Computed values

Q: What does r2SCAN meta-GGA give for In2AuBa2 (#38)?
A: The field gradient Vzz (Au) is 36.3 ×10²¹ V/m², the field gradient's asymmetry (Au) is 0.30, the quadrupole coupling size (Au) is 480 MHz and the highest NQR line (Au) is 244 MHz.

Q: What does r²SCAN+rVV10 with HSE06 band edges give for Fd-3m Si(110) on Pnna BiNbO4(010) (remark: this method missed its lab check)?
A: The conduction offset (film less substrate) is -0.42 eV.

Task: estimate the r²SCAN+U result for Eu7Cl2F12 (#174).
Answer: Curie Weiss temperature 4.3 K

Task: estimate the r²SCAN+rVV10 with HSE06 band edges result for a TaN(10-10) (P-62m)/tetragonal Cu2CdGeSe4(103) stack (remark: this method failed a lab check: a barrier's change between two metals on one substrate).
Answer: electron barrier 0.19 eV and hole barrier 0.62 eV